diffusion of the pair of substitutional Ti and a vacancy on Ru sites along the Σ3 (111)[1-10] symmetric tilt grain boundary in CsCl-type RuAl
functional: RPBE
remark: not checked against measurements; the defect's lowest form includes an antisite, and might come apart; not relaxed in its magnetic state
defect segregation energy with respect to bulk RuAl (negative = bound): -1.08 eV